Calculated properties

[PBEsol ΔSCF on r2SCAN+rVV10 geometries] clean m-ZrO2(-111), surface Zr atom (bonded to 6 O and H; 0.9 Å below the adsorbate-free surface's top heavy atom) beside intact adsorbed SiH2(NEt2)2, adsorption density 0.75 nm⁻² (remark: its lab check passed, but had no case like this; its calibration, in a metal, may not carry over; less sure for a transition metal in a compound): BE(Zr 3d5/2) relative to E_vac of the surface prior to adsorption (single-line experimental calibration) = 186.11 eV